Formula & Space group & Functional & Atomic volume [Å3/atom] \\
\hline
Dy2CF2 & P-3m1 & r²SCAN & 14.6 \\
Ba4AuZn3 & Pmm2 & r²SCAN & 34.7 \\
Zr₂V₃Si₄ & P2₁/c, no. 14 & r²SCAN & 14.9 \\
TlInSn₂Cl₈ & P1̄, no. 2 & r²SCAN+rVV10 & 27.1 \\